Computed values

| compound | space group | system | functional | remark | result | observed |
|---|---|---|---|---|---|---|
| FeNiAs | P4/nmm | (102)-oriented surface | r²SCAN | - | work function φ 4.65 eV | - |
| In3Ti2N5 | Cmc21 | - | r²SCAN | - | density 5.56 g/cm3; E_compound − E_competing phases 236 meV atom⁻¹; cohesive energy 4.66 eV per atom | - |
| SrV3NSe4 | Pmmn | - | HSE | - | calculated smallest direct gap 1.04 eV; density 5.19 g/cm3 | - |
| Na2TcPb | P4/mmm | - | r²SCAN | - | formation enthalpy 0.15 eV per atom | - |
| Zr3Ge | P42/n | - | r²SCAN | - | modulus of rigidity 57 GPa; Young's modulus E 148 GPa | - |
| TaGaC | Pma2 | - | r²SCAN | - | calculated bandgap energy 0.00 eV | - |
| FeGaGe2 | P-3m1 | - | r²SCAN | - | formation enthalpy 0.04 eV per atom | - |
| MgHfZn2 | P4/mmm | - | r²SCAN | - | V/N 17.4 Å³/atom | - |
| Ba2VO4 | I4/mmm | - | r2SCAN+U | - | bulk modulus B 102 GPa | - |
| GaCrVO4 | Imma | - | r2SCAN+U | - | formation enthalpy -2.28 eV per atom | - |
| Al3C2 | P-3m1 | without spin polarization | r²SCAN | - | density 2.91 g/cm3; cohesive energy 5.38 eV per atom; DOS at EF 0.024 per eV per atom | - |
| Th2Se3 | P42/nmc | - | r²SCAN | - | formation enthalpy -1.90 eV per atom | Th2Se3 (Pnma): formation enthalpy = -1.94 eV/atom (298 K, static bomb calorimetry) |
| KLiMn5Cu2As5 | P4/nmm | double counting: fixed, kelvin: 600 | r2SCAN+DMFT at 600 K with a fixed double counting | - | magnetic-ion PDOS normalized to the total DOS at the poorer DMFT gap edge (0 when the gap is absent or determined by a wide band) 0.00 % | - |
| Ba2Ca3O5 | C2/m | - | r2SCAN+rVV10 | - | density 4.86 g/cm3; E_compound − E_competing phases 31 meV atom⁻¹; cohesive energy 5.60 eV per atom | - |
| KP3I4 | P-1 | - | HSE | - | calculated bandgap energy 2.29 eV | - |
| Zr3MoN5 | P63/mcm | - | r²SCAN | - | density 7.26 g/cm3; E_compound − E_competing phases 240 meV atom⁻¹; cohesive energy 6.48 eV per atom; DOS at EF 0.28 per eV per atom | - |
| Hg3As4O12Cl2 | P-1 | - | r2SCAN+rVV10 | - | density 6.17 g/cm3; cohesive energy 3.56 eV per atom | - |
| Ca3ScAlSb4 | P41 | - | r²SCAN | - | formation enthalpy -0.98 eV per atom | - |
| InSn3Sb | Imma | (011)-oriented surface | r2SCAN+rVV10 | - | work function φ 4.28 eV | - |
| ZrTaV2Se6 | P3 | - | r2SCAN+rVV10 | the magnetic order is undecided | maximum local magnetic moment 2.18 Bohr magnetons; μ0M 0.01 T; unsigned degree of spin polarisation at EF 13 %; energy of the lowest non-ferromagnetic order relative to the ferromagnetic state -31.5 meV per magnetic atom | - |
| Zn3Te2Se | Cc | (010)-oriented surface | r2SCAN+rVV10 | - | γ_surf 0.46 J m⁻² | - |
| Mn3Ni2Be20Al5 | I-4m2 | - | r²SCAN | - | net magnetization 0.00 Bohr magnetons per atom | - |
| K2Pd3Ge | R-3m | - | derived from VASP (r2SCAN-L) and from the RPA on formation and cohesion (on r2SCAN's orbitals) | - | RPA–DFT formation energy discrepancy 0.03 eV per atom | - |
| Ba4Gd3Y5O15 | Pm | - | HSE | - | calculated smallest direct gap 0.85 eV | - |